Computed values

crystal & symmetry & case & method & result \\
\hline
monoclinic ordered Ta₀.₅Nb₀.₅C & #12 & (100) surface plane, 4.4 Å film & DFT-PBEsol & electronic density of states near the Fermi level (within about 0.2 eV) 0.332 states/eV per atom \\
Mg-Al compound MgAl₅ & - & (010) film, about 7 Å thick ({110} on the underlying cubic axes), with Si for the outermost Al & DFT-PBEsol & electronic density of states near the Fermi level (within about 0.2 eV) 0.361 states/eV per atom \\
1T-titanium diselenide & - & - & DFT-PBEsol & electronic density of states near the Fermi level (within about 0.2 eV) 0.319 states/eV per atom; mean Fermi speed 4.284 10⁵ m/s \\
AuAg & R-3m & (11-20) surface, 8.6 Å film & DFT-PBEsol & electronic density of states near the Fermi level (within about 0.2 eV) 0.345 states/eV per atom \\